First-principles data

## Al2Cu2PdIrTi2 (P-4m2)
r²SCAN results
volume: 14.1 Å³ per atom

## In5Bi3S12 (Ia-3d)
r²SCAN+rVV10 results
electrons per atom (filled shells, S 3p): 4.7
band centre from the valence band top (filled shells, S 3p): -1.92 eV

## PuCe2Cs3Te6 (C2/m)
r²SCAN+rVV10 shifted to the HSE06 gap results
refractive index at long wavelengths: 2.24
electronic permittivity: 5.00
refractive index at 589 nm: 2.37
birefringence at long wavelengths: 0.118
birefringence at 589 nm: 0.182
onset of direct absorption at 1 per μm: 2.23 eV

## Pt2Rh3V (Cmmm)
r²SCAN results
interband ε2 (3 eV): 18
interband ε2 (5 eV): 5.1

## Ca2PdPt3Al4 (P-4m2)
r²SCAN results
mean Bader basin volume (Ca): 13.6 Å³
mean Bader basin volume (Pd): 24.7 Å³
mean Bader basin volume (Pt): 35.0 Å³
mean Bader basin volume (Al): 7.6 Å³

## AlFe (P21/m)
r²SCAN results
plasma frequency: 2.82 eV
rms Fermi velocity: 2.68 ×10⁵ m/s
resistivity times mean free path: 17.9 ×10⁻¹⁶ Ω m²
lowest plasma frequency: 2.01 eV
highest plasma frequency: 3.55 eV
resistivity times mean free path along best axis: 11.9 ×10⁻¹⁶ Ω m²

## C6H7NO3S (Pca21)
r²SCAN+rVV10 results
nearest neighbours (H–N): 1.03 Å
nearest neighbours (C–H): 1.08 Å
nearest neighbours (C–C): 1.39 Å
nearest neighbours (O–S): 1.45 Å

## MoVTi3 (P21/m)
r²SCAN results
log moment slope with log volume: 3.07
hydrostatic bulk modulus: 127 GPa

## CuAg2CaF6 (P21/c)
r²SCAN results
elastic constant (C46): 2.8 GPa

## Al2Ni3Nb (P4/mmm)
r²SCAN results
mean interband ε2 from 800 to 2500 nm: 19

## SrCoIrB2 (I-4m2)
r²SCAN results
interband ε2 (3 eV): 7.5
interband ε2 (5 eV): 5.8

## Zn2RhNb (Pmmn)
r²SCAN results
interband ε2 (0.5 eV): 34
interband ε2 (0.75 eV): 33
interband ε2 (1 eV): 40
interband ε2 (1.25 eV): 44
interband ε2 (1.5 eV): 37
interband ε2 (2 eV): 23

## Co4Cs7F15 (P21/c)
HSE results
calculated band gap: 4.96 eV

## C20H34N6NiO4 (P-1)
r²SCAN+rVV10 results
elastic constant (C44): 8.9 GPa
elastic constant (C55): 15.3 GPa
elastic constant (C66): 9.0 GPa
elastic constant (C14): -1.4 GPa
elastic constant (C15): 1.9 GPa
elastic constant (C16): -1.3 GPa

## TlCoTaS3 (P21/m)
r²SCAN results
states at Fermi level with spin-orbit coupling: 0.21 per eV per atom

## C4H2P2OCl4 (P-421m)
r²SCAN+rVV10 shifted to the HSE06 gap results
refractive index at long wavelengths: 1.81
electronic permittivity: 3.27
refractive index at 589 nm: 1.86
birefringence at long wavelengths: 0.023
birefringence at 589 nm: 0.012
Abbe number: 21

## GaCuTi (P-6m2)
r²SCAN results
nearest neighbours (Cu–Ga): 2.39 Å
nearest neighbours (Ti–Ga): 2.80 Å

## Au2PdGe4 (P2/m)
r²SCAN results
states at the Fermi level: 0.35 per eV per atom

## Zn2GeSiP4 (I-4)
r²SCAN shifted to the HSE06 gap results
refractive index at long wavelengths: 3.09
electronic permittivity: 9.52
refractive index at 589 nm: 3.44
birefringence at long wavelengths: 0.021
birefringence at 589 nm: 0.049
onset of direct absorption at 1 per μm: 2.65 eV

## Al2Sr3Ge2 (Immm)
r²SCAN results
plasma frequency: 2.32 eV
rms Fermi velocity: 4.63 ×10⁵ m/s
resistivity times mean free path: 44.3 ×10⁻¹⁶ Ω m²
lowest plasma frequency: 0.72 eV
highest plasma frequency: 2.95 eV
resistivity times mean free path along best axis: 25.3 ×10⁻¹⁶ Ω m²

## Cr2AlTlO8 (C2/m)
HSE results
calculated least direct gap: 3.63 eV
calculated band gap with spin-orbit coupling: 3.50 eV
calculated least direct gap with spin-orbit coupling: 3.62 eV

## PdCuSr2O4 (P4/mmm)
r²SCAN results
shear modulus: 70.9 GPa
Young's modulus: 179 GPa
Poisson ratio: 0.26
density: 6.24 g/cm³
hydrostatic bulk modulus: 115 GPa
universal anisotropy index: 0.84

## V2WRu3 (P4/mmm)
r²SCAN results
shear modulus: 105 GPa
Young's modulus: 280 GPa
Poisson ratio: 0.34
density: 11.8 g/cm³
hydrostatic bulk modulus: 287 GPa
universal anisotropy index: 0.09

## SnPtEu (Pnma)
r²SCAN results
calculated band gap: 0.00 eV